DFT results

- B2 YZn (Pm-3m), +1% equibiaxial strain in (111): r²SCAN lowest optical phonon at the zone centre (negative if imaginary) 140.6 cm⁻¹
- InGa3As2Sb2 (Cmm2), +2% biaxial strain in the (001) plane: GGA-PBE lowest optical phonon at the zone centre (negative if imaginary) 51.19 cm⁻¹
- HgBr2 (mercuric bromide), isolated sheet: GGA-PBE lowest optical phonon at the zone centre (negative if imaginary) 18.13 cm⁻¹
- hexagonal KSrCO3F (P-6m2), +2% equibiaxial strain in (11-20): GGA-PBE lowest optical phonon at the zone centre (negative if imaginary) 67.08 cm⁻¹, mean electronic relative permittivity 2.282, long-wavelength refractive index (mean over directions) 1.511